| Formula | Symmetry | Method | Remark | Enthalpy of mixing ΔH_mix from the P-62m end members Hf3Rh2In3 and Sc3Rh2In3 [meV atom⁻¹] |
|---|---|---|---|---|
| Hf3Sc3Rh4In6 | Amm2 | OFR2 | doubtful: it includes the strain energy of another functional's geometry | -2.691 |